We ran DFT-PBE on zinc-blende GaAs (+2% biaxial strain parallel to (110)) and found that its total energy per atom referenced to zero strain is 7.641 meV atom⁻¹ and its average of the two in-plane principal stresses (tension taken as positive) is 2.518 GPa.

When GdLaPd4 [F-43m] (+1% biaxial strain in the (001) plane) is calculated with PET-OMat-S (machine-learned potential), the total energy per atom referenced to zero strain is 1.364 meV atom⁻¹ and the average of the two in-plane principal stresses (tension taken as positive) is 1.061 GPa.

When a 2D form of In6TeS5 (uniaxial ε = +0.75% along the shortest lattice translation) is calculated with DFT-PBEsol, the total energy per atom referenced to zero strain is 0.158 meV atom⁻¹ and the uniaxial membrane stress (negative in compression) is 0.405 N/m.

When tetragonal WO3 [P4/ncc] (-3% uniaxial strain along [110]) is calculated with CHGNet 0.3.0 (machine-learned potential) (remark: doubtful), the total energy per atom referenced to zero strain is 12.57 meV atom⁻¹ and the σ_uniaxial (tensile > 0) is -7.251 GPa.

When orthorhombic Al3CuRu4Nb2 [Amm2] (-0.8% biaxial strain parallel to (010)) is calculated with PET-MAD-S 1.6 (machine-learned potential), the total energy per atom referenced to zero strain is 1.754 meV atom⁻¹ and the average of the two in-plane principal stresses (tension taken as positive) is -2.525 GPa.

We ran MACE-MPA-0 (machine-learned potential) on tetragonal TaTiO4 [I-4m2] ([100] axis strained uniaxially by -2%) and found that its total energy per atom referenced to zero strain is 0.677 meV atom⁻¹ and its σ_uniaxial (tensile > 0) is -1.180 GPa.

We ran DFT-PBE on PbSnSSe [P4/mmm] (+2% uniaxial strain along [110], other dimensions held) and found that its total energy per atom referenced to zero strain is 3.821 meV atom⁻¹ and its σ_uniaxial (tensile > 0) is 2.171 GPa.

When a sheet of SbVN2Cl2 (-0.8% biaxial strain in its plane) is calculated with CHGNet 0.3.0 (machine-learned potential), the total energy per atom referenced to zero strain is 0.687 meV atom⁻¹ and the mean in-plane stress (σxx + σyy)/2 (negative in compression) is -0.799 N/m.

When YNbN2S [P-6m2] (-0.5% uniaxial strain along [0001]) is calculated with DFT-PBEsol, the total energy per atom referenced to zero strain is 0.235 meV atom⁻¹ and the σ_uniaxial (tensile > 0) is -0.913 GPa.

When a 2D form of W2HfS3Se3 (+1.5% equibiaxial in-plane strain) is calculated with DFT-r2SCAN, the total energy per atom referenced to zero strain is 6.622 meV atom⁻¹ and the mean in-plane stress (σxx + σyy)/2 (negative in compression) is 2.112 N/m.

We ran SevenNet-l3i5 (machine-learned potential) on rhombohedral SnSi11 [R3] (+4.5% biaxial strain parallel to (0001)) and found that its total energy per atom referenced to zero strain is 40.69 meV atom⁻¹ and its average of the two in-plane principal stresses (tension taken as positive) is 6.251 GPa.

When hexagonal ordered Sn0.5Si0.5O2 [P63] (-2% biaxial strain parallel to (0001)) is calculated with MACE-MPA-0 (machine-learned potential), the total energy per atom referenced to zero strain is 2.378 meV atom⁻¹ and the average of the two in-plane principal stresses (tension taken as positive) is -0.979 GPa.

We ran DFT-r2SCAN on Cu2ZnGeTe4 [I-42m] (+1% biaxial strain in the (001) plane, other dimensions held) and found that its total energy per atom referenced to zero strain is 1.809 meV atom⁻¹ and its average of the two in-plane principal stresses (tension taken as positive) is 1.103 GPa.

We ran DFT-r2SCAN on orthorhombic AlIn4P2Sb3 [Imm2] (+1% (001) biaxial strain, out-of-plane dimension fixed) and found that its total energy per atom referenced to zero strain is 2.231 meV atom⁻¹ and its average of the two in-plane principal stresses (tension taken as positive) is 1.182 GPa.

When trigonal MoW3S6Se2 [P3m1] ([11-20] axis strained uniaxially by +3%) is calculated with MACE-MPA-0+D3(BJ) (machine-learned potential), the total energy per atom referenced to zero strain is 11.13 meV atom⁻¹ and the σ_uniaxial (tensile > 0) is 6.223 GPa.

When benitoite (TiBaSi3O9) (-0.5% biaxial strain parallel to (10-10)) is calculated with PET-OMat-S (machine-learned potential), the total energy per atom referenced to zero strain is 0.460 meV atom⁻¹ and the average of the two in-plane principal stresses (tension taken as positive) is -1.066 GPa.

We ran rigid-ion Morse (force field) on Sr2ZrTiO6 [I4/m] (+5.4% shear strain between [100] and [001]) and found that its total energy per atom referenced to zero strain is 11.01 meV atom⁻¹ and its shear stress τ is 5.045 GPa.

We ran MACE-MPA-0 (machine-learned potential) on orthorhombic tridymite (SiO2) [C2221] (+2% (001) biaxial strain, out-of-plane dimension fixed) and found that its total energy per atom referenced to zero strain is 2.735 meV atom⁻¹ and its average of the two in-plane principal stresses (tension taken as positive) is 1.360 GPa.

When InAlPAs [Pmm2] (+1% uniaxial strain along [001]) is calculated with PET-OMAD-S (machine-learned potential), the total energy per atom referenced to zero strain is 0.421 meV atom⁻¹ and the σ_uniaxial (tensile > 0) is 0.577 GPa.

We ran MACE-MPA-0 (machine-learned potential) on MnNiF4 [Cmmm] (+2.25% biaxial strain in the (100) plane) and found that its total energy per atom referenced to zero strain is 9.696 meV atom⁻¹ and its average of the two in-plane principal stresses (tension taken as positive) is 5.193 GPa.

When tetragonal Al2Ga3InN6 [P-4m2] (+3% (001) biaxial strain, out-of-plane dimension fixed) is calculated with MACE-MPA-0 (machine-learned potential), the total energy per atom referenced to zero strain is 22.77 meV atom⁻¹ and the average of the two in-plane principal stresses (tension taken as positive) is 9.653 GPa.

We ran CHGNet 0.3.0+D3(BJ) (machine-learned potential) on tetragonal BaTiO3 [P4mm] (-2% biaxial strain in the (001) plane) and found that its total energy per atom referenced to zero strain is 8.768 meV atom⁻¹ and its average of the two in-plane principal stresses (tension taken as positive) is -5.362 GPa.

When trigonal AuCu2Ag [P3m1] (+1.2% biaxial strain parallel to (10-10)) is calculated with revPBE (remark: doubtful), the total energy per atom referenced to zero strain is 1.646 meV atom⁻¹.

We ran PET-MAD-S 1.6+D3(BJ) (machine-learned potential) on 21R-SiC [R3m] (+4.5% shear strain between [11-20] and [1-100]) and found that its total energy per atom referenced to zero strain is 11.06 meV atom⁻¹ and its shear stress τ is 7.849 GPa.